Simulation summary

formula  system  method  net Bader charge on the Y atom [e]  displacement of the Y atom away from the surface [Å]  bond length from the Y atom to its nearest bonded surface atom [Å]  number of surface bonds retained by the Y atom
YF3(010) with a single YF3 unit added  added Y atom (originally bonded to 6 F) carrying 1 Cl (the surface has 1 F fewer), 1.66 nm² surface cell  r2SCAN+rVV10  2.32  -0.04  2.10  5